DFT-PBEsol run on 4H-SiC [No. 186], H on the C site (H_C), 4H structure, H off-center at the quasicubic C site, in the -1 charge state (remark: from a small supercell, whose images affect the defect strongly; rough, as a distortion around the defect is nearly unstable) finished: on-site force constant of H (softest direction) = 2.2 eV/Å², on-site force constant of H (intermediate direction) = 2.7 eV/Å², on-site force constant of H (stiffest direction) = 11.9 eV/Å²